First-principles data

When the Y–Cl complex (Y_{Zr}–Cl_{O}) in m-zirconium oxide (charge +1, spin 1/2, on the O site with 3 Zr at a mean 2.09 Å, about C1 symmetry, nucleus: Cl with 2 O at 2.37 to 2.70 Å, 3 Zr at 2.47 to 3.03 Å and 1 Y at 2.74 Å, part of the defect, 2.37 Å from the atom with the most spin) is calculated with DD-PBE0 on HSE06 geometries (remark: this charge is never the stable one; the isotropic part lacks core polarization), the ³⁵Cl isotropic HFCC is 65.5 MHz and the b(³⁵Cl) (with A∥ = a + 2b) is 27.5 MHz.